wz-Al₀.₇₅Sc₀.₂₅N:Zn,Si with 4.17% Zn and 4.17% Si as percentages of all cation sites, stress-free, one quasi-random Al32Sc12Si2Zn2N48 cell
functional: HSE
remark: not checked against measurements
lattice constant a: 3.220 Å
lattice constant c: 5.003 Å

Nb (space group #229), freestanding NW (wire axis ∥ [100], D = 0.79 nm), 9 atoms per repeat, 300 K, current along the wire
functional: PBEsol on rescaled r2SCAN geometries
remark: not checked against measurements; functionals differ widely on its moments; the k-mesh may miscount a channel
ballistic conductance: 15.2 G₀
ballistic conductance per cross-sectional area: 2.43 ×10¹⁵ S/m²
ratio to the bulk's ballistic conductance per area: 1.23
ratio to the bulk's conductivity (at the same constant relaxation time): 0.881
share of the ballistic conductance in the majority spin channel: 48 %